Calculated properties

Calculations on a-Ge0.35Sb0.32Te0.33 with r2SCAN with HSE06's shift (remark: a learned potential made the glass; this method failed a lab check: Tauc gap, between like materials) yield a calculated E_Tauc of 0.235 eV.
With r2SCAN with HSE06's shift, we obtain for a-Ge0.06Te0.38Se0.56 a calculated E_Tauc of 1.144 eV and an index of refraction (n) for 1550 nm light of 3.201.
Calculations on amorphous Ga16S46Se38 with r2SCAN with HSE06's shift yield a calculated E_Tauc of 1.707 eV.
Calculations on amorphous 77.3Al₂O₃·18.2GeO₂·4.5La₂O₃ with r2SCAN+U with HSE06's shift (remark: a learned potential made the glass) yield a calculated E_Tauc of 5.225 eV and an index of refraction (n) for 633 nm light of 1.725.
With r2SCAN with HSE06's shift, we obtain for a-Ge0.47As0.15Te0.38 (remark: a learned potential made the glass; this method failed a lab check: Tauc gap, between like materials) a calculated E_Tauc of 0.385 eV.
With r2SCAN with HSE06's shift, we obtain for a-Sb0.29Te0.63Se0.08 (remark: a learned potential made the glass; this method failed a lab check: Tauc gap, between like materials) a calculated E_Tauc of 0.655 eV.
Calculations on a-As0.35Te0.65 with r2SCAN with HSE06's shift yield a calculated E_Tauc of 0.860 eV and an index of refraction (n) for 1550 nm light of 3.997.
With r2SCAN with HSE06's shift, we obtain for a-As0.08Sb0.08Te0.84 a calculated E_Tauc of 0.619 eV.
With r2SCAN+U with HSE06's shift, we obtain for a-Al0.77P0.15La0.08O1.65 (remark: a learned potential made the glass) a calculated E_Tauc of 6.116 eV and an index of refraction (n) for 633 nm light of 1.667.
Calculations on a-Ga0.24Sb0.09Se0.67 with r2SCAN with HSE06's shift yield a calculated E_Tauc of 1.714 eV and an index of refraction (n) for 1550 nm light of 2.661.
Calculations on a-As0.14Te0.34Se0.52 with r2SCAN with HSE06's shift yield a calculated E_Tauc of 1.119 eV and an index of refraction (n) for 1550 nm light of 3.169.
Calculations on amorphous Sb40Ge25Te35 with r2SCAN with HSE06's shift (remark: a learned potential made the glass; this method failed a lab check: Tauc gap, between like materials) yield a calculated E_Tauc of 0.354 eV.
With r2SCAN+U with HSE06's shift, we obtain for amorphous 94.2SiO₂·3.2La₂O₃·2.6P₂O₅ (remark: a learned potential made the glass) a calculated E_Tauc of 6.845 eV and an index of refraction (n) for 633 nm light of 1.516.
With r2SCAN with HSE06's shift, we obtain for a-Ga0.11Te0.89 a calculated E_Tauc of 0.662 eV.
Calculations on a-As0.07Te0.28Se0.65 with r2SCAN with HSE06's shift yield a calculated E_Tauc of 1.128 eV and an index of refraction (n) for 1550 nm light of 3.112.
Calculations on a-Ge0.17Sb0.39Te0.44 with r2SCAN with HSE06's shift (remark: a learned potential made the glass; this method failed a lab check: Tauc gap, between like materials) yield a calculated E_Tauc of 0.412 eV.
Calculations on amorphous Ge24Te44Se32 with r2SCAN with HSE06's shift (remark: a learned potential made the glass; this method failed a lab check: Tauc gap, between like materials) yield a calculated E_Tauc of 0.914 eV.
Calculations on amorphous aluminum lanthanum oxynitride (La/(Al+La) = 0.25, N/(N+O) = 0.11) with r2SCAN+U with HSE06's shift (remark: a learned potential made the glass) yield a calculated E_Tauc of 4.954 eV and an index of refraction (n) for 633 nm light of 1.846.
With r2SCAN with HSE06's shift, we obtain for a-As0.05Te0.81Se0.14 a calculated E_Tauc of 0.714 eV.
With r2SCAN with HSE06's shift, we obtain for a-Ge0.34Sb0.34Se0.32 (remark: a learned potential made the glass; this method failed a lab check: Tauc gap, between like materials) a calculated E_Tauc of 0.491 eV.
Calculations on amorphous Ge27Ga14Si13Te46 with r2SCAN with HSE06's shift (remark: a learned potential made the glass; this method failed a lab check: Tauc gap, between like materials) yield a calculated E_Tauc of 0.708 eV.
Calculations on a-Ge0.1As0.17Te0.73 with r2SCAN with HSE06's shift (remark: a learned potential made the glass; this method failed a lab check: Tauc gap, between like materials) yield a calculated E_Tauc of 0.614 eV.
Calculations on a-Si0.64La0.36O1.82 with r2SCAN+U with HSE06's shift (remark: a learned potential made the glass) yield a calculated E_Tauc of 6.397 eV and an index of refraction (n) for 633 nm light of 1.719.
Calculations on a-Al0.74La0.17Si0.09O1.55 with r2SCAN+U with HSE06's shift (remark: a learned potential made the glass) yield a calculated E_Tauc of 6.050 eV and an index of refraction (n) for 633 nm light of 1.736.